Task: estimate the r²SCANh result for Ce3Zr5O16 in C222.
Answer: computed electronic band gap 3.08 eV

Task: estimate the HSEsol result for In32Te31SeS16 in Cm.
Answer: computed electronic band gap 1.80 eV